* [Sc(NH2O)(H2O)5]2+ in water, distorted pentagonal bipyramidal, singlet, ligand bound by 1 O on N and 1 amine N; ligand, in any protonation state: hydroxylamine: ωB97M-V/SMD//B3LYP-D4 with no outer waters IAO charge on Sc 1.41 e, IAO charge on the NH2O ligand -0.36 e, average net charge per water ligand from IAO population analysis 0.19 e, IAO partial charge of the most positively charged hydrogen atom 0.445 e